DFT results

r2SCAN+rVV10 gives a surface W atom (bonded to H and 10 W, and to C of the adsorbate; level with the adsorbate-free surface's top heavy atom) beside the adsorbed product of the step AlMe3 → AlMe2* + Me* on bare W(110) (coverage 0.88 per nm²) (remark: the product may have lower forms) a tungsten–hydrogen bond length of 2.21 Å, a d_min(W–W) of 2.67 Å, a longest W-W bond distance of 3.21 Å and a W–C bond length to the adsorbate of 2.42 Å.